Calculated properties

compound	symmetry	case	experiment	functional	remark	result
RhSbSe	Pbca	-	-	r2SCAN meta-GGA	-	energy of formation -0.63 eV/atom
V2P2O7	P21/c	-	-	r2SCAN+U	-	largest atomic moment 2.28 μB; magnetisation 0.00 T; lead of parallel spins over the best other order -25 meV per magnetic atom
Ti2O3	Pbca	-	Ti2O3 (R-3c): bulk modulus 207.6 GPa (adiabatic)	r2SCAN+U	-	bulk modulus 191 GPa
RbAg2Au3(30-31) slab	P6/mmm	-	-	r2SCAN meta-GGA	-	surface energy 0.63 J/m2
thiospinel ZnCo2S4	-	temperature: 300	-	Boltzmann equation in the hybrid HSE06	-	mean lattice thermal conductivity in HSE06 at 300 K 30.6 W/(m K); lattice thermal conductivity in its worst direction at 300 K by the Boltzmann equation in HSE06 30.64 W/(m K); ratio of the best direction's lattice thermal conductivity to the worst's at 300 K by the Boltzmann equation in HSE06 1.00; mean width of the phonons, as a share of their frequency, at 300 K by the Boltzmann equation in HSE06 0.46 %; share of the lattice thermal conductivity that is tunnelling between modes at 300 K by the Boltzmann equation in HSE06 1.10 %
In4GaN5	Cmc21	-	-	r2SCAN meta-GGA	-	net moment 0.00 μB/atom
PbSb2Te	R3m	-	-	r2SCAN+rVV10	-	volume 32.9 Å³/atom
zinc-blende magnesia	-	temperature: 300	MgO (Fm-3m): thermal conductivity 38 W/(m K) (ceramic, 298 K)	r2SCAN meta-GGA	-	lattice thermal conductivity along c at 300 K by the Boltzmann equation in r2SCAN 126.69 W/(m K); ratio of the lattice thermal conductivity to the linear expansion at 300 K in r2SCAN 23.77 MW/m
MgVS2	R-3m	temperature: 300	-	r2SCAN+rVV10	-	share of the heat-carrying phonons' scattering that is by four-phonon collisions at 300 K by the Boltzmann equation in r2SCAN 16.9 %; free path beyond which half of the heat is carried at 300 K by the Boltzmann equation in r2SCAN 20.4 nm
LiPtAl2	Fm-3m	(331) surface	-	r2SCAN meta-GGA	-	work function 3.71 eV
TaGaAl2	I4/mmm	-	-	DFT (PBEsol)	-	bulk modulus 143 GPa
GaGeAsSe	R3m	-	-	r2SCAN+rVV10	-	energy of formation -0.35 eV/atom
NaPTeO5	P-1	-	-	r2SCAN+rVV10	-	energy of formation -1.98 eV/atom
Li2PdZn	Fm-3m	-	-	r2SCAN meta-GGA	-	energy of formation -0.32 eV/atom
K4PbGe3	I-4	-	-	HSE06 hybrid DFT	-	calculated band gap 1.25 eV
Sc2S3 (scandium sesquisulfide)	Immm	-	Sc2S3 (Fddd): density 2.91 g/cm³, cohesive energy 5.71 eV per atom (heats of formation)	r2SCAN meta-GGA	-	density 2.86 g/cm³; energy above competing phases 16 meV/atom; cohesive energy 5.57 eV/atom
GaSb (gallium antimonide)	Pbam	(201) facet	-	r2SCAN+rVV10	-	surface energy 0.61 J/m2
AgZn2Al	P-6m2	-	-	r2SCAN meta-GGA	-	net moment 0.00 μB/atom
Ta2Zn3Al14Si	P4/mmm	-	-	r2SCAN meta-GGA	-	net moment 0.00 μB/atom
RbZnBrCl2	Pnma	gap: G0W0	-	the Bethe-Salpeter equation (on r2SCAN's bands, from G0W0's gap)	-	calculated photon energy of the first bright exciton (counted from G0W0's gap) 5.62 eV
baddeleyite-type TiO2	P21/c	-	-	r2SCAN with the gap of HSE06, with independent particles	-	film's extinction coefficient k at 633 nm 0.00; film's refractive index n at 633 nm 2.54
NbB2 (niobium diboride)	I41/amd	-	NbB2 (hexagonal, P6/mmm): density 7000 kg/m³, or 7 g/cm³	DFT-LDA	-	density 7.10 g/cm³; energy above competing phases 16 meV/atom; states at Fermi level 0.33 per eV per atom
TaNbN2	Pm	(010) surface	-	r2SCAN meta-GGA	-	surface energy 2.71 J/m2
orthorhombic calcium titanium oxide	Pnma	-	-	r2SCANh	without LO-TO splitting	top optical phonon 832 cm-1
HgAl2SiAs4	Pmn21	temperature: 300, grain: 50	-	Boltzmann equation in PET-MAD, on a structure that the potential relaxed and DFT didn't	-	share of the lattice thermal conductivity that is tunnelling between modes at 300 K by the Boltzmann equation in a learned potential 1.36 %; share of the heat-carrying phonons' scattering that is by four-phonon collisions at 300 K by the Boltzmann equation in a learned potential 9.7 %; free path beyond which half of the heat is carried at 300 K by the Boltzmann equation in a learned potential 162.9 nm; lattice thermal conductivity along a at 300 K by the Boltzmann equation in a learned potential 7.15 W/(m K); lattice thermal conductivity along b at 300 K by the Boltzmann equation in a learned potential 6.80 W/(m K); lattice thermal conductivity along c at 300 K by the Boltzmann equation in a learned potential 8.26 W/(m K)
Y2Sc4SiS5(010) slab	Cmmm	-	-	r2SCAN meta-GGA	-	surface energy 0.64 J/m2
KRh2VO6	Cmc21	-	-	r2SCAN+U	-	density 4.42 g/cm³; energy above competing phases 99 meV/atom
TlYTe4	P4/nbm	-	-	r2SCAN+rVV10	-	shear modulus 20 GPa; Young's modulus 52 GPa
MgNi2V2O8	Cmce	-	-	r2SCAN meta-GGA	-	shear modulus 72 GPa; Young's modulus 185 GPa
TiRu7O16	Immm	-	-	r2SCAN meta-GGA	-	mean ε2 of the transitions between bands from 800 to 2500 nm 13.7; mean absorption of a small sphere in water from 700 to 1350 nm 7.5 μm² per μm³; mean absorption of a small sphere in water from 400 to 700 nm 17.6 μm² per μm³
Ga2Ti3V2O12	C2/m	-	-	r2SCAN+U	-	bulk modulus 106 GPa
Li2Mg4InGa3Al2Te10	P2	gap: HSE06, wavelength: 589, thickness: 500	-	r2SCAN+rVV10	-	calculated Kane energy of the transition across the least direct gap 0.57 eV